{"compound": "Bi1 Sb1 Se1 Te2", "space_group": "R-3m, no. 166", "system": "freestanding sheet, 3 layers", "method": "r2SCAN+D3(BJ)", "electron effective mass [m₀]": 0.10}
{"compound": "YCuOSe", "space_group": "P4/nmm", "method": "DFT (r2SCAN)", "electron effective mass [m₀]": 0.28}
{"compound": "SrTeO4 (strontium tellurate)", "space_group": "C2/c, no. 15", "method": "N12", "electron effective mass [m₀]": 0.47}
{"compound": "Br2 Cl4 Cs2 S1", "space_group": "I4/mmm, no. 139", "method": "DFT (r2SCAN)", "electron effective mass [m₀]": 0.60}
{"compound": "TeO3 (tellurium(VI) oxide)", "space_group": "C2/m, no. 12", "system": "freestanding sheet, 2 layers", "method": "rVV10", "electron effective mass [m₀]": 0.45}
{"compound": "Al2 K2 S1 Se3", "space_group": "P1, no. 1", "method": "DFT (PBEsol)", "electron effective mass [m₀]": 0.27}
{"compound": "B2 N1 P1", "space_group": "Pmc2_1, no. 26", "method": "HSE12", "electron effective mass [m₀]": 0.35}
{"compound": "Al2 Na4 Sc2 Se3 Te5", "space_group": "Cm, no. 8", "method": "hybrid DFT (HSE06)", "electron effective mass [m₀]": 0.32}
{"compound": "H1 N1 Sr1", "space_group": "I4mm, no. 107", "method": "DFT (r2SCAN)", "electron effective mass [m₀]": 0.32}
{"compound": "Au2 Ba1 Ca3 Cl2 O4", "space_group": "Pm, no. 6", "method": "TM", "remark": "doubtful", "electron effective mass [m₀]": 0.74}
{"compound": "As1 Ca1 Ga2 O7 P1", "space_group": "R3, no. 146", "method": "hybrid DFT (HSE06)", "electron effective mass [m₀]": 1.98}
{"compound": "Bi1 O6 Pb1 Sb1", "space_group": "P312, no. 149", "method": "SCAN", "electron effective mass [m₀]": 0.45}
{"compound": "Al5 As2 Ga1 P1 Sb3", "space_group": "Cm, no. 8", "method": "DFT (r2SCAN)", "electron effective mass [m₀]": 0.14}
{"compound": "GeS2 (germanium disulphide)", "space_group": "P2_1/c, no. 14", "method": "HSEsol", "electron effective mass [m₀]": 0.69}
{"compound": "Cl3 Fr1 Tl1", "space_group": "Fm-3m, no. 225", "method": "hybrid DFT (HSE06)", "electron effective mass [m₀]": 0.35}
{"compound": "HfS2", "space_group": "R-3m", "system": "sheet, 4 layers", "method": "HSE06+D3", "electron effective mass [m₀]": 0.42}
{"compound": "As1 Au8 Cs2 P3 Rb2", "space_group": "C222, no. 21", "method": "DFT (r2SCAN)", "remark": "doubtful", "electron effective mass [m₀]": 0.30}
{"compound": "Mg2CdZn2S5", "space_group": "I-4m2", "method": "AM05", "electron effective mass [m₀]": 0.20}
{"compound": "K4SnPbSe2Te2", "space_group": "Pm", "method": "DFT (r2SCAN)", "electron effective mass [m₀]": 0.38}
{"compound": "Ba1 O4 Sn1 Sr1", "space_group": "Cmc2_1, no. 36", "method": "DFT (PBEsol)", "electron effective mass [m₀]": 0.39}
{"compound": "Br4 Cs5 H1", "space_group": "I4/mmm, no. 139", "method": "DFT (PBEsol)", "electron effective mass [m₀]": 0.50}
{"compound": "Cd1 Ga2 O6 Sn1", "space_group": "C2/c, no. 15", "method": "DFT (r2SCAN)", "electron effective mass [m₀]": 0.27}
{"compound": "Ga2 S1 Te1", "space_group": "P-3m1, no. 164", "method": "TM", "electron effective mass [m₀]": 0.20}
{"compound": "Ga2 Se1 Te1", "space_group": "Pnma, no. 62", "system": "freestanding sheet, 1 layer", "method": "r2SCAN+rVV10", "electron effective mass [m₀]": 0.19}